[r2SCAN with HSE06 band edges] geikielite (TiMgO3), Ti vacancy: unpaired electrons (charge +4) = 0.00, unpaired electrons (charge +3) = 1, unpaired electrons (charge +2) = 0.00, unpaired electrons (charge +1) = 1, unpaired electrons (charge 0) = 0.00, unpaired electrons (charge -3) = 1
[r2SCAN with HSE06 band edges] AlN (P4_2/mnm), Al vacancy: unpaired electrons (charge -2) = 1, unpaired electrons (charge -3) = 0.00
[r2SCAN with HSE06 band edges] K2NiF4-type Ca2SiO4 (I4/mmm), Si vacancy: unpaired electrons (charge +2) = 0.00, unpaired electrons (charge 0) = 0.00, unpaired electrons (charge -3) = 1, unpaired electrons (charge -4) = 0.00
[r2SCAN with HSE06 band edges] TaRhSr2O6 (I4/m), H interstitial defect: unpaired electrons (charge +1) = 0.00, unpaired electrons (charge 0) = 1, unpaired electrons (charge -1) = 0.00
[r2SCAN+rVV10 with HSE06 band edges] GeAsSe (Pnna), Ge vacancy, Wyck. 4c, x/a = 0.25, y/b = 0, z/c = 0.23 (remark: further charges may be stable): unpaired electrons (charge +1) = 1, unpaired electrons (charge 0) = 0.00, unpaired electrons (charge -1) = 1, unpaired electrons (charge -2) = 0.00
[r2SCAN with HSE06 band edges] Mg3TeO6 (R-3), Mg on the Te site, Wyck. 3a, frac. coords. 0 0 0: unpaired electrons (charge -2) = 2, unpaired electrons (charge -3) = 1, unpaired electrons (charge -4) = 0.00
[r2SCAN with HSE06 band edges] diopside (MgCaSi2O6) (C2/c), La-for-Ca substitution (remark: further charges may be stable): unpaired electrons (charge +1) = 0.00, unpaired electrons (charge 0) = 1
[r2SCAN+rVV10 with HSE06 band edges] sulvanite-type VCu3Te4, Cu vacancy: unpaired electrons (charge 0) = 1, unpaired electrons (charge -1) = 0.00
[r2SCAN+rVV10 with HSE06 band edges] ordered CdSe0.5S0.5 (P-4m2), Cd vacancy: unpaired electrons (charge +2) = 0.00, unpaired electrons (charge 0) = 0.00, unpaired electrons (charge -1) = 1, unpaired electrons (charge -2) = 0.00
[r2SCAN with HSE06 band edges] Cu2MgO4 (I41/a), Cu on Mg's site: unpaired electrons (charge +1) = 2, unpaired electrons (charge 0) = 1
[r2SCAN with HSE06 band edges] CaTi2O5 (Pbam), Ca vacancy: unpaired electrons (charge +4) = 0.00, unpaired electrons (charge +2) = 2, unpaired electrons (charge -2) = 0.00
[r2SCAN+rVV10 with HSE06 band edges] MgCu2GeTe4 (I-42m), Cr-for-Mg substitution (remark: further charges may be stable): unpaired electrons (charge 0) = 4, unpaired electrons (charge -1) = 5
[r2SCAN with HSE06 band edges] W2CuYO8 (P-1), Nb-for-W substitution (remark: further charges may be stable): unpaired electrons (charge 0) = 1, unpaired electrons (charge -1) = 0.00
[r2SCAN with HSE06 band edges] VTa9O25 (I-4), vanadium on the Ta site, at (x, y, z) = (0.12, 0.68, 1.0), Wyckoff 8g: unpaired electrons (charge +3) = 1, unpaired electrons (charge +2) = 0.00, unpaired electrons (charge 0) = 0.00, unpaired electrons (charge -1) = 1, unpaired electrons (charge -2) = 2
[r2SCAN with HSE06 band edges] AgK2Sb3O9 (Pn-3), Si-for-Sb substitution (remark: further charges may be stable): unpaired electrons (charge 0) = 1, unpaired electrons (charge -1) = 0.00
[r2SCAN with HSE06 band edges] monoclinic Dy2O3, O self-interstitial (remark: further charges may be stable): unpaired electrons (charge +1) = 1, unpaired electrons (charge 0) = 0.00, unpaired electrons (charge -2) = 0.00
[r2SCAN+rVV10 with HSE06 band edges] ordered WSe1.5S0.5 (P-6m2), S vacancy: unpaired electrons (charge 0) = 0.00, unpaired electrons (charge -1) = 1
[r2SCAN with HSE06 band edges] HfAs2O7 (P2_1/c), Hf on the As site, Wyckoff position 4e at (0.28, 0.69, 0.57): unpaired electrons (charge +2) = 1, unpaired electrons (charge +1) = 0.00, unpaired electrons (charge 0) = 1, unpaired electrons (charge -1) = 0.00
[r2SCAN+rVV10 with HSE06 band edges] SnLi2Se3 (Cc), Al-for-Sn substitution: unpaired electrons (charge +1) = 0.00, unpaired electrons (charge 0) = 1, unpaired electrons (charge -1) = 0.00
[r2SCAN+rVV10 with HSE06 band edges] CrO3 (Ama2), P-for-Cr substitution: unpaired electrons (charge +3) = 0.00, unpaired electrons (charge +2) = 1, unpaired electrons (charge +1) = 0.00, unpaired electrons (charge 0) = 1, unpaired electrons (charge -1) = 0.00
[r2SCAN with HSE06 band edges] Al14Mg3O24 (Cm), F-for-O substitution, Wyck. 2a, frac. coords. 0.27 0 0.63 (remark: further charges may be stable): unpaired electrons (charge +1) = 0.00, unpaired electrons (charge 0) = 1
[r2SCAN with HSE06 band edges] CaGaO4B (Ccc2), N-for-O substitution, Wyckoff 8d, x = 0.2, y = 0.36, z = 0.32: unpaired electrons (charge +3) = 0.00, unpaired electrons (charge +2) = 1, unpaired electrons (charge +1) = 0.00, unpaired electrons (charge 0) = 1, unpaired electrons (charge -1) = 0.00
[r2SCAN with HSE06 band edges] Sc4C3 (I-43d), Sc self-interstitial (remark: further charges may be stable): unpaired electrons (charge +3) = 0.00, unpaired electrons (charge +2) = 1, unpaired electrons (charge +1) = 0.00, unpaired electrons (charge 0) = 1
[r2SCAN+rVV10 with HSE06 band edges] In2SrSe4 (Fddd), Se vacancy, Wyckoff position 32h (0.0, 0.09, 0.5) (remark: further charges may be stable): unpaired electrons (charge +2) = 0.00, unpaired electrons (charge 0) = 0.00, unpaired electrons (charge -1) = 1
[r2SCAN with HSE06 band edges] Mo3Y2O12 (Pba2), Co-for-Mo substitution, Wyck. 4c, x/a = 0.2, y/b = 0.51, z/c = 0.09 (remark: further charges may be stable): unpaired electrons (charge +1) = 2, unpaired electrons (charge -1) = 4, unpaired electrons (charge -2) = 5, unpaired electrons (charge -3) = 4
[r2SCAN+rVV10 with HSE06 band edges] C4H2Cl2N4O2 (C2/c), F on O's site, site 8f at 0.02 0.16 0.08: unpaired electrons (charge +1) = 0.00, unpaired electrons (charge 0) = 1, unpaired electrons (charge -1) = 0.00
[r2SCAN with HSE06 band edges] alumotantite (TaAlO4), Ta self-interstitial (remark: further charges may be stable): unpaired electrons (charge +5) = 0.00, unpaired electrons (charge +3) = 0.00, unpaired electrons (charge +1) = 0.00, unpaired electrons (charge 0) = 1, unpaired electrons (charge -1) = 0.00
[r2SCAN with HSE06 band edges] Pb3O4 (P4_2/mbc), Cl-for-O substitution, Wyckoff position 8h (0.09, 0.63, 0): unpaired electrons (charge +1) = 0.00, unpaired electrons (charge 0) = 1, unpaired electrons (charge -1) = 0.00
[r2SCAN with HSE06 band edges] Rh2O3 (Pbcn), C on O's site, site 4c at 0 0.55 0.25 (remark: further charges may be stable): unpaired electrons (charge 0) = 0.00, unpaired electrons (charge -1) = 1, unpaired electrons (charge -2) = 0.00
[r2SCAN with HSE06 band edges] CuPN2 (I-42d), Mn-for-Cu substitution: unpaired electrons (charge +1) = 5, unpaired electrons (charge 0) = 4
[r2SCAN with HSE06 band edges] TiAs2O7 (C2/c), H interstitial defect: unpaired electrons (charge +1) = 0.00, unpaired electrons (charge 0) = 1, unpaired electrons (charge -1) = 0.00
[r2SCAN with HSE06 band edges] ZnMg2P2 (P3m1), Zn on the P site, Wyck. 1a, frac. coords. 0 0 0.61 (remark: further charges may be stable): unpaired electrons (charge +3) = 0.00, unpaired electrons (charge +1) = 0.00, unpaired electrons (charge 0) = 1, unpaired electrons (charge -1) = 0.00, unpaired electrons (charge -2) = 1, unpaired electrons (charge -3) = 0.00